Calculated properties

1. Zn(C$_6$H$_4$N$_3$)(H$_2$O)$_5$⁺ (aq), octahedral, singlet, ligand bound by 1 ring N; ligand, in any protonation state: benzotriazole: ωB97M-V/SMD//B3LYP-D4 with no outer waters Wiberg bond order from Zn to the ligand's ring N 0.17, lowest Wiberg bond order from Zn to water 0.10, highest Wiberg bond order from Zn to water 0.12